Computed values

| crystal | symmetry | case | method | computed Eg^dir [eV] |
|---|---|---|---|---|
| tetragonal AlGaAs2 | P-4m2, tetragonal | (100) surface, 18.3 Å film | LDA | 1.073 |